First-principles data

1. SnGe2O6 (space group P42/mnm), start: HSE06: G₀W₀@HSE06 lowest direct HSE06+G0W0 bandgap 4.40 eV, minimum direct gap minus fundamental gap (G0W0 on HSE06) 0.00 eV
2. Ga₂Mg₂N₄Sr (space group P4/m, no. 83), temperature: 300, mass of: Mg, mass: 70.0: Boltzmann equation in the hybrid HSE06, with Mg's mass set to 70 average κL at room temperature (HSE06 BTE, one element's mass modified) 6.91 W m-1 K-1, phonon thermal conductivity κph in the best heat-conducting direction at room temperature from HSE06 Boltzmann transport, with the mass of one atomic species altered 10.73 W m-1 K-1, smallest principal value of the HSE06 BTE lattice thermal conductivity tensor at room temperature with the mass of one element artificially altered 5.00 W m-1 K-1, lattice thermal conductivity anisotropy ratio κ_max/κ_min at room temperature (BTE, HSE06, one element's mass changed) 2.15, HSE06-BTE mean phonon thermal conductivity κph at room temperature with no isotope disorder and the mass of one element substituted 7.14 W m-1 K-1, mean relative phonon linewidth at room temperature (BTE, HSE06, one element's mass changed) 1.33 %